Calculated properties

Zr4Rh3Pd in Pm, no. 6 by r²SCAN => bare plasma frequency ω_pl 3.07 eV, √⟨v_F²⟩ 2.79 ×10⁵ m/s, ρ_0 × λ 16.1 ×10⁻¹⁶ Ω m², minimum unscreened plasma frequency 2.87 eV, max. plasma freq. 3.17 eV, best-axis ρλ 14.7 ×10⁻¹⁶ Ω m²
Y2SiS5 in P21/c, no. 14 by r²SCAN => ΔE(VB1–VB2) 0.00 eV